First-principles data

PBE+U predicts that RbCrS2O6 (P63mc) has an average volume per atom of 16.2 Å3/atom.
GW (G₀W₀@PBE) gives Ba1 Cl2 (Fm-3m) (on the lattice of SrCl2) a theoretical energy gap of 8.00 eV.
r2SCAN predicts that N3 Nb1 Ta5 (Cm) has an average volume per atom of 13.3 Å3/atom.
r2SCAN gives Au5CoSn6 (P-3m1) a DOS near E_F (about ±0.4 eV) of 0.414 states/eV per atom.
SCC-DFTB (tight binding) predicts that Ag (Im-3m) has a DOS near E_F (about ±0.2 eV) of 0.350 states/eV per atom, an average band velocity magnitude at E_F of 11.50 10⁵ m/s and a ΔE vs. FCC of 17.58 meV/atom.
PBE gives CdHg2Te3 (C2) (remark: without LO-TO splitting) an ω_max(Γ) of 173 cm⁻¹.
PW91 predicts that Hf1 Mo1 O5 (Pm) (+0.75% biaxial strain in the (001) plane) has an orientationally averaged effective hole mass (harmonic average) of 1.999 m₀.
PBEsol predicts that InAl5 (C2/m) (+4.5% uniaxial strain along [001]) has a DOS near E_F (about ±0.2 eV) of 0.415 states/eV per atom, a total energy per atom referenced to zero strain of 2.716 meV/atom and a longitudinal stress in uniaxial tension (+) or compression (−) of 1.743 GPa.
SevenNet-0 (machine-learned potential) gives elpasolite Cs2LiLaBr6 (Fm-3m) a formation energy per atom of -1.98 eV/atom.
PBE gives PtPd5Si3 (Amm2) (+2.25% uniaxial strain along [001], other dimensions held) a mean nearest-neighbour distance of 2.490 Å, a shortest Pt–neighbor distance in the first coordination shell of 2.421 Å and a maximum first-shell Pt–neighbour separation r_max of 2.500 Å.
PBE gives Bi1 Ga1 In2 Se6 (R3) an average electron effective mass of 0.24 m₀.
LAK predicts that Eu1 Hf1 O6 Sn1 Sr1 (F-43m) has a net spin moment of 0.70 μB/atom.